First-principles data

| Compound | Space group | System | Functional | Remark | Result |
|---|---|---|---|---|---|
| Ta4AuSiC2 | P-6m2 | Cd substituting for Au, 1 in 4 | HISS | - | DOS within ~0.4 eV of E_F 0.301 states/eV per atom |
| hafnium zirconium tantalum sulfide HfZrTaS6 | P312, trigonal | neutral oxygen at an interstitial site (O_i), 27-site supercell, all Δμ = 0 relative to the elemental phases | rVV10 | - | defect formation energy -1.77 eV |
| NaPSe3 | P-1, triclinic | neutral vacancy on the selenium sublattice (VSe) (site 2 of 3), 30-site supercell, all Δμ = 0 relative to the elemental phases | LDA | doubtful: it includes the strain energy of another functional's geometry | defect formation energy 0.80 eV |
| Ge2Si7Sn5 | Cm, monoclinic | neutral vacancy on the silicon sublattice (VSi) (site 1 of 7), supercell size: 42 atoms | HSE06 | doubtful: the moment doesn't fit the electron count, so bands are partly filled on this k-mesh | calculated HOMO-LUMO energy gap ΔE_HL 0.000 eV; total spin moment per cell 1 Bohr magnetons; highest spin magnetic moment among all atomic sites 0.122 Bohr magnetons |